According to PET-OMAD-S (machine-learned potential), Ca$_2$BaTe$_3$ in No. 164 (remark: without LO-TO splitting) has an ω$_{max}$(Γ) of 202 cm⁻¹.

At the r2SCAN level, CaSrF$_2$ in No. 166 (remark: without LO-TO splitting) shows an ω$_{max}$(Γ) of 296 cm⁻¹.